According to r2SCAN+rVV10//rev-vdW-DF2, solid Ca(C14H23)2(thf) (C14H23 has SMILES CC(C)c1cc(C(C)C)c(C(C)C)[cH-]1) (molecular crystal, SG C2/c, 2 f.u./primitive cell, hypothetical packing modeled on the Sr analog) (remark: the same calculation in rev-vdW-DF2 missed its lab check on differences between like compounds) has a static energy of sublimation ΔE_sub, phonons and molecular vibrations excluded of 180.0 kJ/mol and an enthalpy of sublimation at 298 K, estimated as the static sublimation energy minus 2RT of 175.1 kJ/mol.

According to PBE0-D4//rev-vdW-DF2, the sublimation Zn4(OtBu)4(Et)4(s) → Zn4(OtBu)4(Et)4(g) (crystalline molecular solid, P-1, 2 formula units per primitive unit cell, crystallographic disorder removed in the model) (remark: the same calculation in rev-vdW-DF2 missed its lab check on differences between like compounds) has a static energy of sublimation ΔE_sub, phonons and molecular vibrations excluded of 117.4 kJ/mol, an enthalpy of sublimation at 298 K, estimated as the static sublimation energy minus 2RT of 112.4 kJ/mol and a D4 London dispersion contribution to the sublimation energy (no vibrations) of 143.2 kJ/mol.

At the r2SCAN-D4//rev-vdW-DF2 level, solid Ga(C9H19N2)2Cl (C9H19N2 has SMILES CCC(=NC(C)C)[N-]C(C)C) (molecular crystal, SG C2/c, 2 f.u./primitive cell, hypothetical packing modeled on the Al analog) (remark: the same calculation in rev-vdW-DF2 missed its lab check on differences between like compounds) shows a static energy of sublimation ΔE_sub, phonons and molecular vibrations excluded of 119.9 kJ/mol, an enthalpy of sublimation at 298 K, estimated as the static sublimation energy minus 2RT of 115.0 kJ/mol and a D4 London dispersion contribution to the sublimation energy (no vibrations) of 81.1 kJ/mol.

At the rev-vdW-DF2 level, solid Pr(C5HMe4)3 (C5HMe4 has SMILES Cc1c(C)c(C)[cH-]c1C) (molecular crystal, space group R-3, 2 formula units per primitive cell) (remark: this method missed its lab check on differences between like compounds; this functional's sublimation energies depend on the pseudopotentials) shows a static energy of sublimation ΔE_sub, phonons and molecular vibrations excluded of 154.0 kJ/mol, a molar enthalpy of sublimation at T = 298 K of 149.8 kJ/mol, a cohesive energy of the crystal relative to unrelaxed molecules of 157.9 kJ/mol and an energy of the gas-phase optimised molecule relative to the isolated molecule in its crystal conformation of -3.9 kJ/mol.

At the r2SCAN-D4//rev-vdW-DF2 level, solid Zr(C5Me5)(iPr-famd)Cl2 (molecular crystal, space group P212121, 4 formula units per primitive cell, an ordered model of a disordered crystal) (remark: the same calculation in rev-vdW-DF2 missed its lab check on differences between like compounds) shows a static energy of sublimation ΔE_sub, phonons and molecular vibrations excluded of 116.7 kJ/mol, an enthalpy of sublimation at 298 K, estimated as the static sublimation energy minus 2RT of 111.8 kJ/mol and a D4 London dispersion contribution to the sublimation energy (no vibrations) of 71.3 kJ/mol.

According to r2SCAN+rVV10//rev-vdW-DF2, solid Hf(C5H5)3 (molecular crystal, space group P63/m, 2 formula units per primitive cell) (remark: the same calculation in rev-vdW-DF2 missed its lab check on differences between like compounds) has a static energy of sublimation ΔE_sub, phonons and molecular vibrations excluded of 131.9 kJ/mol and an enthalpy of sublimation at 298 K, estimated as the static sublimation energy minus 2RT of 127.0 kJ/mol.

According to PBE0-D4//rev-vdW-DF2, the sublimation Cu2(C11H23N2O)2(s) → Cu2(C11H23N2O)2(g) (C11H23N2O has SMILES CC(C)N=C([N-]C(C)C)OC(C)(C)C) (molecular crystal, space group Pbca, 4 formula units per primitive cell) (remark: the same calculation in rev-vdW-DF2 missed its lab check on differences between like compounds) has a static energy of sublimation ΔE_sub, phonons and molecular vibrations excluded of 139.9 kJ/mol, a molar enthalpy of sublimation at T = 298 K of 135.7 kJ/mol and a D4 London dispersion contribution to the sublimation energy (no vibrations) of 167.9 kJ/mol.

At the r2SCAN-D4//rev-vdW-DF2 level, solid Ti(C6H6NO)2(NMe2)2 (C6H6NO has SMILES Cc1cccc([O-])n1) (crystalline molecular solid, P-1 symmetry, primitive-cell Z = 2) (remark: the same calculation in rev-vdW-DF2 missed its lab check on differences between like compounds) shows a static energy of sublimation ΔE_sub, phonons and molecular vibrations excluded of 119.1 kJ/mol, an enthalpy of sublimation at 298 K, estimated as the static sublimation energy minus 2RT of 114.1 kJ/mol and a D4 London dispersion contribution to the sublimation energy (no vibrations) of 79.3 kJ/mol.

According to rev-vdW-DF2, solid Rh(acac)(C2H4)2 (molecular crystal, space group Pnma, 4 formula units per primitive cell) (remark: this method missed its lab check on differences between like compounds; this functional's sublimation energies depend on the pseudopotentials) has a static energy of sublimation ΔE_sub, phonons and molecular vibrations excluded of 102.2 kJ/mol, a molar enthalpy of sublimation at T = 298 K of 97.2 kJ/mol, a cohesive energy of the crystal relative to unrelaxed molecules of 103.5 kJ/mol and an energy of the gas-phase optimised molecule relative to the isolated molecule in its crystal conformation of -1.4 kJ/mol.

According to rev-vdW-DF2, solid Mo(C5H8N2)2(C5H7N2)2(NtBu)2 (C5H8N2 has SMILES Cc1cc(C)[nH]n1, C5H7N2 has SMILES Cc1cc(C)[n-]n1) (molecular crystal, space group Pc, 2 formula units per primitive cell) (remark: this method missed its lab check on differences between like compounds; this functional's sublimation energies depend on the pseudopotentials) has a static energy of sublimation ΔE_sub, phonons and molecular vibrations excluded of 171.4 kJ/mol, an enthalpy of sublimation at 298 K, estimated as the static sublimation energy minus 2RT of 166.4 kJ/mol, a cohesive energy of the crystal relative to unrelaxed molecules of 180.0 kJ/mol and an energy of the gas-phase optimised molecule relative to the isolated molecule in its crystal conformation of -8.6 kJ/mol.

According to PBE0-D4//rev-vdW-DF2, the sublimation 1/2 Zn2(C10H24N3O)2(Me)2(s) → ZnC11H27N3O(g) (C10H24N3O has SMILES CN(C)CC([O-])(CN(C)C)CN(C)C) (crystalline molecular solid, P21/c symmetry, primitive-cell Z = 2) (remark: the same calculation in rev-vdW-DF2 missed its lab check on differences between like compounds) has a static energy of sublimation ΔE_sub, phonons and molecular vibrations excluded of 140.3 kJ/mol and a molar enthalpy of sublimation at T = 298 K of 134.8 kJ/mol.

At the PBE0-D4//rev-vdW-DF2 level, solid Y(C9H19N2)(C5Me5)2 (C9H19N2 has SMILES CCC(=NC(C)C)[N-]C(C)C) (crystalline molecular solid, P21/c symmetry, primitive-cell Z = 4) (remark: the same calculation in rev-vdW-DF2 missed its lab check on differences between like compounds) shows a static energy of sublimation ΔE_sub, phonons and molecular vibrations excluded of 121.0 kJ/mol, an enthalpy of sublimation at 298 K, estimated as the static sublimation energy minus 2RT of 116.1 kJ/mol and a D4 London dispersion contribution to the sublimation energy (no vibrations) of 144.0 kJ/mol.

According to r2SCAN+rVV10//rev-vdW-DF2, solid Zn(C11H22N2OPS)2 (C11H22N2OPS has SMILES CC(C)P([S-])(=NC(=O)N1CCCC1)C(C)C) (molecular crystal, space group P-1, 2 formula units per primitive cell) (remark: the same calculation in rev-vdW-DF2 missed its lab check on differences between like compounds) has a static energy of sublimation ΔE_sub, phonons and molecular vibrations excluded of 208.1 kJ/mol and a molar enthalpy of sublimation at T = 298 K of 203.5 kJ/mol.

At the r2SCAN+rVV10//rev-vdW-DF2 level, solid Ag(C8H23Si3)(C11H20N2) (C8H23Si3 has SMILES CC[Si-]([Si](C)(C)C)[Si](C)(C)C, C11H20N2 has SMILES CC(C)(C)n1[c-][n+](C(C)(C)C)cc1) (crystalline molecular solid, P-1 symmetry, primitive-cell Z = 2) (remark: the same calculation in rev-vdW-DF2 missed its lab check on differences between like compounds) shows a static energy of sublimation ΔE_sub, phonons and molecular vibrations excluded of 157.1 kJ/mol and a molar enthalpy of sublimation at T = 298 K of 153.3 kJ/mol.

According to r2SCAN-D4//rev-vdW-DF2, the sublimation Ta2(OiPr)8(OMe)2(s) → Ta2(OiPr)8(OMe)2(g) (1 formula unit per primitive cell of the P-1 molecular crystal) (remark: the same calculation in rev-vdW-DF2 missed its lab check on differences between like compounds) has a static energy of sublimation ΔE_sub, phonons and molecular vibrations excluded of 124.6 kJ/mol, a molar enthalpy of sublimation at T = 298 K of 122.2 kJ/mol and a D4 London dispersion contribution to the sublimation energy (no vibrations) of 96.8 kJ/mol.

At the r2SCAN+rVV10//rev-vdW-DF2 level, the sublimation Zn2(C7H16NO)2(Et)2(s) → Zn2(C7H16NO)2(Et)2(g) (C7H16NO has SMILES CN(C)CCC(C)(C)[O-]) (crystalline molecular solid, P21/c symmetry, primitive-cell Z = 2) (remark: the same calculation in rev-vdW-DF2 missed its lab check on differences between like compounds) shows a static energy of sublimation ΔE_sub, phonons and molecular vibrations excluded of 133.3 kJ/mol and a molar enthalpy of sublimation at T = 298 K of 129.6 kJ/mol.